First-principles data

When Cu2 O2 S2 Sr2 Zn1 (space group I4/mmm) is calculated with DFT (r2SCAN), the percentage lattice strain Δa/a at 1% volume dilatation is 0.22 and the relative change in cell parameter c (%) for a relative volume change of 1% is 0.57. When P2 Pd2 Sr1 (space group I4/mmm) is calculated with DFT (r2SCAN), the percentage lattice strain Δa/a at 1% volume dilatation is 0.37 and the relative change in cell parameter c (%) for a relative volume change of 1% is 0.26. When Cu3PSe4 (space group Pmn21) is calculated with DFT (r2SCAN), the percentage lattice strain Δa/a at 1% volume dilatation is 0.38, the relative change in lattice constant b (%) for a volume expansion of 1% is 0.34 and the relative change in cell parameter c (%) for a relative volume change of 1% is 0.29. When Bi3 Nb1 O7 (space group C2221) is calculated with DFT (r2SCAN), the percentage lattice strain Δa/a at 1% volume dilatation is 0.43, the relative change in lattice constant b (%) for a volume expansion of 1% is 0.36 and the relative change in cell parameter c (%) for a relative volume change of 1% is 0.21.